diamond cubic Si in Fd-3m, vanadium interstitial, charge 0, spin 5/2, about Td symmetry, nucleus: V with 10 Si at 2.49 to 2.73 Å, part of the defect and with the most spin by r2SCAN on HSE06 geometries (remark: not checked against measurements; the ground state is unsure) -> C_Q(⁵¹V) 0.00 MHz
quartz (SiO2) in P3221, vanadium-for-silicon substitution, charge 0, spin 1/2, about C2 symmetry, nucleus: V with 4 O at 1.76 to 1.77 Å, part of the defect and with the most spin by HSE06 (remark: not checked against measurements) -> C_Q(⁵¹V) 7.29 MHz, η 0.80